LaGe3 in Cmcm, orthorhombic by r2SCAN => density 6.37 g/cm³, energy above competing phases 79 meV/atom, cohesive energy 4.39 eV/atom, states at Fermi level 0.33 per eV per atom